compound	symmetry	functional	result
rubidium manganese oxide (RbMnO2)	#63	r2SCAN+rVV10	bulk elastic modulus 38 GPa
strontium chromium oxide (SrCr2O4)	#11	r2SCAN+rVV10	theoretical density 4.91 g/cm^3; energy of cohesion 5.70 eV atom⁻¹